First-principles data

| crystal | symmetry | system | theory | remark | highest optical phonon frequency at Γ [cm⁻¹] |
|---|---|---|---|---|---|
| HgYAuGa | F-43m, cubic | - | PBEsol | without LO-TO splitting | 162 |
| MoO2I2 | C2/c, monoclinic | - | r2SCAN+rVV10 | without LO-TO splitting | 815 |
| HfRu2B2 | I4/mmm, tetragonal | under 4 GPa | r²SCAN | without LO-TO splitting | 543 |
| Y3SbTe2 | Immm, orthorhombic | - | HSE06 | without LO-TO splitting | 187 |
| La2OSe2 | Ibam | - | MACE-MPA-0 (machine-learned potential) | without LO-TO splitting | 395 |
| Ge2As2Te5 | P-3m1, trigonal | ε_biax = -2.4% in the (10-10) plane | LDA | without LO-TO splitting | 193 |
| AuAlS2 | Ibam, orthorhombic | - | rev-vdW-DF2 | without LO-TO splitting | 487 |
| Ag2HfCl6 | R-3, rhombohedral | - | PET-MAD-S 1.6 (machine-learned potential) | without LO-TO splitting | 327 |